Task: estimate the r²SCAN result for intermetallic Au₆Ag₁₅Zn₁₀Ni₂ in C2/m (middle pair).
Answer: density of states within about 0.4 eV of the Fermi level 0.327 states/eV per atom